The initial uptake of (cyclopentadienyl)trimethoxohafnium with no inhibitor on surface pair a-Si3N4 (NH2 at 4.3 nm⁻², NH at 4.3 nm⁻²) versus a-SiO2 (OH at 4.1 nm⁻²) (under 10 Pa of precursor) was studied in transition-state theory on HSE06-D3(BJ)//r2SCAN+rVV10 (no better than guessing on published processes) (remark: r2SCAN+rVV10 missed its lab check on sticking probabilities; first steps on ideal surfaces, not a film's selectivity; one patch of a glass that a learned potential made; the slab has a lower form; this approach missed its lab check on selectivity), where its decadic logarithm of the uptake rate ratio r(Si3N4)/r(SiO2) at 150 °C equals -2.1, its decadic logarithm of the uptake rate ratio r(Si3N4)/r(SiO2) at 250 °C equals -3.4 and its decadic logarithm of the uptake rate ratio r(Si3N4)/r(SiO2) at 350 °C equals -3.9.